Calculated properties

NbCrN2 (Cm, #8) by MACE-MPA-0 (machine-learned potential) => formation enthalpy -0.73 eV atom⁻¹
WY6S12 (R-3, #148) by r2SCAN+rVV10 (remark: doubtful: it includes the strain energy of another functional's geometry) => formation enthalpy -2.00 eV atom⁻¹
Ir2AgCu4 (R3m) by PBEsol => formation enthalpy 0.12 eV atom⁻¹
Zn2Ag2Sr3As4 (P-3m1, #164) by r2SCAN => formation enthalpy -0.85 eV atom⁻¹
PdZr2Si2 (P4/mbm, #127) by r2SCAN => formation enthalpy -0.96 eV atom⁻¹
Ti5Zr2C3N4 (R3m, #160) by r2SCAN => formation enthalpy -1.54 eV atom⁻¹
Ni7Rh (Fm-3m, #225) by r2SCAN => formation enthalpy 0.02 eV atom⁻¹
Ga4NbO8 (C2/m) by N12 (remark: doubtful: it includes the strain energy of another functional's geometry) => formation enthalpy -2.06 eV atom⁻¹